Q: What does DFT (LDA) give for a neutral vacant silicon site (Va_Si) (site 11 of 11) in GeSi11 in Cm (36-atom cell) (remark: doubtful)?
A: The total spin magnetic moment of the cell is 0.461 μ_B and the maximum site-projected spin moment is 0.087 μ_B.